monoclinic HfO2, sulfur atom occupying an oxygen lattice site next to a silicon atom occupying a hafnium lattice site, charge -1, spin 1/2, on the O site with 4 Hf at a mean 2.20 Å, about C1 symmetry, nucleus: O with 3 Hf at 2.08 to 2.15 Å, 2.72 Å from the atom with the most spin by r²SCAN on HSE06 geometries (remark: this charge is never the stable one; in a test radical the isotropic part was over 25% off the all-electron value) -> ¹⁷O isotropic hyperfine coupling constant -37.2 MHz, anisotropic part b of the ¹⁷O hyperfine interaction (A∥ = a_iso + 2b) -2.97 MHz